Calculated properties

* AgSO4 (space group I-4), (100) surface, 5.9 Å film: HSE (remark: doubtful: it includes the strain energy of another functional's geometry) E_surf 0.1 J/m^2
* K2H2AlOF5 (space group Cmcm), Ge_Al defect, substitution level 1/4: DD-PBE0 calculated occupied-unoccupied gap 5.020 eV, net spin magnetic moment per cell 1 Bohr magnetons, largest local magnetic moment (spin contribution) 0.320 Bohr magnetons
* intermetallic CaNi2Ga (space group P63/mmc): optB86b-vdW electronic density of states near the Fermi level (within about 0.4 eV) 0.615 states/eV per atom
* BaPb3 (space group R-3m), (0001) surface, 22.6 Å film: MACE-MPA-0 (machine-learned potential) E_surf 0.3 J/m^2
* diiron carbide (Fe2C) (space group Pbcm), (010) surface, t_film = 4.9 Å: GAM (remark: doubtful: it includes the strain energy of another functional's geometry) E_surf 2.7 J/m^2
* Y4Sc3 (space group I4/mmm), (101) surface, 13.6 Å film: LDA calculated bandgap 0.0 eV
* In3NP2 (space group Cmc21), (110) surface, t_film = 11.5 Å: HISS EA 4.1 eV
* rubidium lutetium oxide RbLuO2 (space group P63/mmc), neutral V_Lu defect, 32-atom supercell: TASK net spin magnetic moment per cell 2.992 Bohr magnetons, largest local magnetic moment (spin contribution) 0.424 Bohr magnetons